Calculated properties

| Crystal | Symmetry | lab value | Functional | RI | Linear birefringence |
|---|---|---|---|---|---|
| double perovskite La2MgTiO6 | - | - | r²SCAN, of the electrons alone, at long wavelengths | 2.193 | 0.032 |
| orthorhombic CaZrO3 | Pnma | refractive index = 2.05 (orthorhombic perovskite, at 589 nm, least principal value) | HSE06, of the electrons alone, at long wavelengths | 2.001 | 0.016 |
| Cs2ZrSCl4 | P4mm, No. 99 | - | r²SCAN, of the electrons alone, at long wavelengths | 1.773 | 0.383 |
| KAlSiO4 | I-4, No. 82 | KAlSiO4 (kaliophilite): size of the birefringence = 0.005 (single crystal, at 589 nm); KAlSiO4 (kalsilite, P63): refractive index = 1.54 (at 589 nm, anisotropic crystal) | r²SCAN, of the electrons alone, at long wavelengths | 1.511 | 0.003 |
| CoAlV2O8 | Cm, No. 8 | - | r²SCAN, of the electrons alone, at long wavelengths | 2.593 | 0.371 |
| La4O4Se3 | Amm2, No. 38 | - | r²SCAN, of the electrons alone, at long wavelengths | 2.673 | 1.097 |
| Pb3GeS4 | P213 | - | r²SCAN, of the electrons alone, at long wavelengths | 3.320 | 0.000 |
| V2O5 | Cmcm, No. 63 | V2O5 (Pmmn): refractive index = 2.42 | r²SCAN, of the electrons alone, at long wavelengths | 2.631 | 0.251 |
| CaCd2P2 | P-3m1, No. 164 | - | r²SCAN, of the electrons alone, at long wavelengths | 3.149 | 0.064 |
| LiSnP | P63mc, No. 186 | - | r²SCAN, of the electrons alone | 3.223 | 0.455 |
| AgRhS2 | Fd-3m | - | r²SCAN, of the electrons alone, at long wavelengths | 4.693 | 0.000 |
| Pb2HoSbO6 | P21/c, No. 14 | - | r²SCAN, of the electrons alone, at long wavelengths | 2.294 | 0.023 |
| Ra2BiF7 | Cm, No. 8 | - | r²SCAN, of the electrons alone, at long wavelengths | 1.607 | 0.035 |
| RaAgCoF6 | F-43m, No. 216 | - | r²SCAN+U, of the electrons alone, at long wavelengths | 1.649 | 0.000 |
| CsCaTaO4 | P21/m, No. 11 | - | r²SCAN, of the electrons alone, at long wavelengths | 1.962 | 0.051 |
| Y2WO6 | P212121, No. 19 | - | r²SCAN, of the electrons alone, at long wavelengths | 2.075 | 0.035 |
| NaB5C | P4mm, No. 99 | - | r²SCAN, of the electrons alone, at long wavelengths | 2.344 | 0.101 |
| Na2TlAgF6 | R3, No. 146 | - | r²SCAN, of the electrons alone, at long wavelengths | 1.619 | 0.008 |
| Ba2Bi2O2S3 | C2/m, No. 12 | - | r²SCAN, of the electrons alone, at long wavelengths | 2.609 | 0.822 |
| Cs2SrTa2O7 | C2/c, No. 15 | - | r²SCAN, of the electrons alone, at long wavelengths | 1.694 | 0.016 |
| Hf2N2S | Immm | - | r²SCAN, of the electrons alone, at long wavelengths | 2.662 | 0.435 |
| galena (PbS) | Fm-3m | refractive index = 3.88 (at 413.3 nm) | r²SCAN, of the electrons alone, at long wavelengths | 3.737 | 0.000 |
| AgI | Cm, No. 8 | AgI (P63mc): refractive index = 2.22 (printed as n_e); AgI (iodyrite, P63mc): size of the birefringence = 0.01 (single crystal, at 589 nm) | r²SCAN, of the electrons alone, at long wavelengths | 2.329 | 0.157 |
| ErSc3O6 | Ibca, No. 73 | - | PBEsol, of the electrons alone, at long wavelengths | 2.122 | 0.013 |